compound, space group, method, energy offset between the first and second valence bands [eV]
C13H16N4O4S, P-1, r²SCAN+rVV10, 0.08
lithium protactinium titanium oxide (Li₃PaTi₄O₁₂), Im-3, DFT-r2SCAN, 0.00